First-principles data

When tetragonal Ga2BAs3 in P42/mnm, No. 136 is calculated with r2SCAN, the formation energy is -0.2 eV per atom.
When monoclinic Al5As3Se3 in Cm, No. 8 is calculated with r²SCAN+rVV10, the formation energy is -0.8 eV per atom.
We ran r²SCAN+rVV10 on monoclinic Cs2Cu3Au3S4 in Cm, No. 8 and found that its formation energy is -0.5 eV per atom.
We ran r2SCAN on fcc Ce and found that its formation energy is 0.0 eV per atom.
We ran r2SCAN on triclinic CoAu7As16 in P1, No. 1 and found that its formation energy is 0.0 eV per atom.
When rhombohedral Ti2AsSe2 in R-3m, No. 166 is calculated with r2SCAN, the formation energy is -1.2 eV per atom.
We ran r2SCAN on RbAlP2 in P212121 and found that its formation energy is -0.6 eV per atom.
We ran r2SCAN on orthorhombic ZrBi2 in Pnma, No. 62 and found that its formation energy is -0.3 eV per atom.
When hexagonal KSc4As2Te3 in P63/mmc, No. 194 is calculated with r2SCAN, the formation energy is -1.5 eV per atom.
We ran r2SCAN on L12 ScGa3 and found that its formation energy is -0.5 eV per atom.
We ran r²SCANh on monoclinic Sr7Pb2Ta2N6 in C2, No. 5 and found that its formation energy is -1.1 eV per atom.
When orthorhombic LaReO4(CO3) in Pca21, No. 29 is calculated with r²SCAN+rVV10, the formation energy is -2.3 eV per atom.